First-principles data

r²SCAN gives Ga5P3As2 in R3m (remark: without LO-TO splitting) a highest phonon wavenumber at q = 0 (without LO–TO splitting) of 382 cm⁻¹.
GGA-PBEsol gives Al1 In2 N3 in P3̄m1, trigonal (under 3 GPa) (remark: without LO-TO splitting) a highest phonon wavenumber at q = 0 (without LO–TO splitting) of 617 cm⁻¹.
GGA-PBEsol predicts that Cl1 K1 O2 in C2/c, monoclinic (remark: without LO-TO splitting) has a highest phonon wavenumber at q = 0 (without LO–TO splitting) of 850 cm⁻¹.
PET-OMat-S (machine-learned potential) gives LiPd2Sn in Fm-3m (remark: without LO-TO splitting) a highest phonon wavenumber at q = 0 (without LO–TO splitting) of 336 cm⁻¹.
GGA-PBEsol predicts that Ta2Ni in I4/mmm (remark: without LO-TO splitting) has a highest phonon wavenumber at q = 0 (without LO–TO splitting) of 214 cm⁻¹.
GGA-PBEsol gives Ag1 W3 in Immm, orthorhombic (remark: without LO-TO splitting) a highest phonon wavenumber at q = 0 (without LO–TO splitting) of 220 cm⁻¹.
PET-MAD-S 1.6 (machine-learned potential) gives Au1 Pd4 in I4/mmm, tetragonal (remark: without LO-TO splitting) a highest phonon wavenumber at q = 0 (without LO–TO splitting) of 185 cm⁻¹.
r²SCAN gives kesterite CuAgZnSnS₄ (remark: without LO-TO splitting) a highest phonon wavenumber at q = 0 (without LO–TO splitting) of 335 cm⁻¹.
PET-OMAD-S+D3(BJ) (machine-learned potential) gives Al2 Mg2 Se1 Te4 in P3̄m1, trigonal ([11̄00] axis strained uniaxially by +1%) (remark: without LO-TO splitting) a highest phonon wavenumber at q = 0 (without LO–TO splitting) of 416 cm⁻¹.
LDA predicts that Cu1 O2 Pd1 in R3̄m, rhombohedral (remark: without LO-TO splitting) has a highest phonon wavenumber at q = 0 (without LO–TO splitting) of 639 cm⁻¹.
SevenNet-l3i5 (machine-learned potential) gives Ir5 Ru1 in Cmmm, orthorhombic (remark: without LO-TO splitting) a highest phonon wavenumber at q = 0 (without LO–TO splitting) of 222 cm⁻¹.
GGA-PBEsol gives Ag1 Bi1 Br6 Li2 in R3, rhombohedral (+1% isotropic strain within the (0001) plane) (remark: without LO-TO splitting) a highest phonon wavenumber at q = 0 (without LO–TO splitting) of 229 cm⁻¹.
r²SCAN predicts that Mn2CoZn in P4mm (remark: doubtful: two programs disagree under PBEsol; without LO-TO splitting) has a highest phonon wavenumber at q = 0 (without LO–TO splitting) of 255 cm⁻¹.
GGA-PBEsol gives Ag1 Ca1 Sr2 in P4mm, tetragonal (remark: without LO-TO splitting) a highest phonon wavenumber at q = 0 (without LO–TO splitting) of 151 cm⁻¹.
r²SCAN predicts that Hg5 S1 Se1 Te3 in R3m, rhombohedral ([0001] axis strained uniaxially by -1%) (remark: without LO-TO splitting) has a highest phonon wavenumber at q = 0 (without LO–TO splitting) of 242 cm⁻¹.
MACE-MPA-0 (machine-learned potential) gives Au2 Pt3 in R3̄m, rhombohedral ([112̄0]–[0001] shear strain: +3%) (remark: without LO-TO splitting) a highest phonon wavenumber at q = 0 (without LO–TO splitting) of 152 cm⁻¹.